Calculated properties

1. Ni2Al3 in P-3m1, D513 structure, in tension along [10-10], other stresses relaxed: DFT-r2SCAN separation of the nickel–aluminum neighbours most extended by the load at 12.5% applied tensile strain 2.672 angstrom, separation of the nickel–aluminum neighbours most extended by the load at 15% applied tensile strain 2.726 angstrom, separation of the nickel–aluminum neighbours most extended by the load at 17.5% applied tensile strain 2.774 angstrom, separation of the nickel–aluminum neighbours most extended by the load at 20% applied tensile strain 2.829 angstrom, separation of the nickel–aluminum neighbours most extended by the load at 22.5% applied tensile strain 2.873 angstrom
2. 3C-SiC in No. 216, Sc incorporated on the Si sublattice (Sc$_\text{Si}$), in its lowest form at each charge: DFT-HSE06 (remark: the spin is unsure; not checked against measurements) minimum eigenvalue of the elastic dipole tensor P(q = +1), electron chemical potential at the VBM (positive for a defect that expands the host) 12.9 eV, intermediate principal value of the force dipole tensor (elastic dipole, positive for dilation of the crystal) in the +1 charge state, E$_F$ at the valence band top 13.2 eV, maximum principal elastic dipole, charge +1, E$_F$ − E$_{VBM}$ = 0 (positive for expansion) 14.0 eV
3. gaseous GaMe(OAc), name: (acetato)(methyl)gallium: binary-encounter-Bethe (BEB) theory on G0W0 levels//ωB97X-D3(BJ) (remark: not checked against measurements) ⟨σ$_{ion}$ v⟩ for Maxwellian electrons at kT_e = 2 eV 4.4e-16 m³/s, ⟨σ$_{ion}$ v⟩ for Maxwellian electrons at kT_e = 3 eV 3e-15 m³/s, ⟨σ$_{ion}$ v⟩ for Maxwellian electrons at kT_e = 5 eV 1.8e-14 m³/s, ⟨σ$_{ion}$ v⟩ for Maxwellian electrons at kT_e = 10 eV 9.3e-14 m³/s
4. HfZrO4 in Pc, Ta on Hf's site, net spin 1 μB at charge 0 and 2 μB at charge -1: DFT-HSE06 (remark: the host also self-traps holes; such values missed their lab check) emission FWHM at 0 K for hole capture in charge state -1 0.53 eV
5. Si(100)-(2×1) with one NH$_2$ and one H on each dimer, all NH$_2$ on the same side of the dimer row, recoil ejection of H from the surface, kick along the outward normal to the H atom, which has 1 H-Si bond to the surface and lies 0.89 Å below the highest atom, 1.18 nm² cell at 0 K: r2SCAN molecular dynamics (remark: not checked against measurements) estimated residual outward kinetic energy of H after escape, for a recoil energy of 3.684 eV 0.09 eV, estimated residual outward kinetic energy of H after escape, for a recoil energy of 5.189 eV 1.64 eV
6. non-crystalline HfO$_2$ layer over a non-crystalline SiO$_2$ underlayer, Hf atom (bonded to 8 O at 2.10 to 2.42 Å; 4.6 Å from the defect's centre; 2.0 Å into the amorphous HfO2 from the interface) at interstitial O (charge +2; 5.4 Å into the amorphous HfO2 from the interface) in a stack: HSE06 ΔSCF (remark: atoms' shifts narrowly missed their lab check; one small model of the interface; includes a wider rearrangement of the stack; the frozen core made Hf's shifts 21% too large in test molecules) ΔBE(Hf 4f) vs. the interior mean of defect-free amorphous HfO$_2$ 0.45 eV
7. HfO$_2$ (polar orthorhombic Pca2₁) doped with Gd on 6.25% of the cation sublattice and charge-balanced by vacancies on 1.56% of O sites, (001) film at -3% biaxial strain, one quasi-random Hf30Gd2O63 cell, uniform polarization reversal with the polar and spacer layers swapping roles: DFT-PBEsol (remark: the same calculation in r2SCAN+rVV10 missed its lab check; real films switch at far lower fields) homogeneous-switching coercive field from the path's steepest slope, forward 14.2 MV/cm, ideal coercive field from the steepest point of the switching energy profile, backward 9.4 MV/cm
8. AlN, B incorporated on the Al sublattice complexed with B incorporated on the Al sublattice (B$_\text{Al}$–B$_\text{Al}$), charge -1, spin 1/2, about C1 symmetry, nucleus: Al with 4 N at 1.89 to 1.92 Å, 3.1 Å from the atom with the most spin: PBEsol on HSE06 geometries (remark: this charge is never the stable one) aluminum-27 nuclear quadrupole coupling eQV_zz/h 2.06 MHz, atomic spin population (Voronoi partitioning) 0.016 electrons
9. AlI adsorbed on Al/Rh-terminated RhAl(110) precovered with 8.9 O per nm², 1.01 nm² cell: r2SCAN+rVV10//rev-vdW-DF2 (remark: the same calculation in rev-vdW-DF2 missed its lab check on clean surfaces; the surface itself rearranges; may include a further rebuilding of the surface) adsorption energy E$_{ads}$ (negative = bound) -4.61 eV, adsorption energy difference from the bare surface (positive if weaker) -0.99 eV
10. amorphous In-Ga-Zn oxide (In:Ga:Zn = 3:2:1), O atom (bonded to 1 In, 2 Ga and 1 Zn; 2.46 Å from the defect) at an O vacancy holding one H (charge -1; as H on metal; the missing O was bonded to 2 In, 1 Ga and 1 Zn; nearest metals Ga at 1.9 Å, Zn at 2.1 Å, In at 2.2 Å, In at 2.4 Å and In at 3.6 Å): HSE06 on r2SCAN geometries (remark: such values missed their lab check; a learned potential made the glass; it may ionize in a larger cell; metals trap two of the electrons, and in HSE06 such forms are almost never as stable as charge +1) ¹⁷O quadrupole coupling C_Q (eQV_zz/h) -2.35 MHz
11. interstitial H near the interface of amorphous Al2O3 on bixbyite In2O3(001), 1.2 Å into the amorphous Al2O3 from interface 1, bonded to 1 O at charge +1, bonded to 2 In at charge -1: TASK (remark: one site in one model; one charge is only metastable; its depth differs with its charge; the same calculation in HSE06 missed its lab check) E(+1/-1) − E$_V$ in bixbyite In$_2$O$_3$ 3.19 eV
12. amorphous In-Ga-Zn oxide (In:Ga:Zn = 1:3:6), Ga atom (bonded to 4 O; 3.92 Å from the defect) at an O vacancy holding two H (charge 0; as two H on metals; the missing O was bonded to 2 Ga and 1 Zn; nearest metals Ga at 1.8 Å, Ga at 1.9 Å, Zn at 2.5 Å, Ga at 2.6 Å and Zn at 3.2 Å): DFT-r2SCAN (remark: such values missed their lab check; a learned potential made the glass; the sign means little, as η is near 1) NQCC C_Q for Ga-71 16.3 MHz, quadrupolar asymmetry 0.94
13. Al4Sb3As in P-43m, Zr on Al's site, an ordered alloy: DD-RSH-CAM (remark: a further charge may be stable; this method missed its lab check) highest stable charge state 1 e, minimum stable charge state 0.00 e
14. bare (-111) surface of monoclinic ZrO$_2$, C atom (in C4H9S; bonded to 3 H and C) of reacted BuSH (split into C4H9S (on Zr) and H (on O)), coverage 0.75 per nm²: r2SCAN on r2SCAN+rVV10 geometries (remark: other products may be lower) ground-state Bader charge of C 0.04 e, final-state partial charge on C from Bader analysis, including the charge of the core hole -1.09 e, adsorbate's uptake of Bader electrons in response to core ionisation (overstates the charge transfer) 0.10
15. baddeleyite-type HfO$_2$, Nb incorporated on the Hf sublattice complexed with Si incorporated on the Hf sublattice (Nb$_\text{Hf}$–Si$_\text{Hf}$), net spin 0 μB at charge +1 and 1 μB at charge 0: DFT-r2SCAN (remark: the host also self-traps holes; such barriers missed their lab check, and real ones can be far lower) classical thermal barrier for hole capture from the 1D configuration-coordinate model, starting charge state 0 2.13 eV, non-radiative hole-capture barrier by Marcus theory, starting from charge state 0 2.09 eV
16. the gas-phase ligand exchange Cu(acac)2 + SiH(CH3)3 → CuH(acac) + Si(CH3)3(OC(CH3)(CHC(CH3)(O))), acac: acetylacetonate: r2SCAN-D4//ωB97X-D3(BJ) (remark: not checked against measurements; the saddle lies below the separated products) enthalpy of activation at 298 K (doublet pathway, from separated reactants) 90.7 kJ mol⁻¹